Computed values

crystal; theory; remark; log₁₀ kub (s⁻¹), upper bound at T = 300 °C and p(N2) = 100 Pa
gas-phase reaction CH2NH → CHNH + H; a collision-limit estimate on r2SCAN-D4//PBE0-D3(BJ) with Lindemann falloff; not checked against measurements; -21.7
gas-phase reaction Al(EtCp)I2 → AlI2 + EtCp; a collision-limit estimate on CCSD(T)//PBE0-D3(BJ) with Lindemann falloff; not checked against measurements; -9.3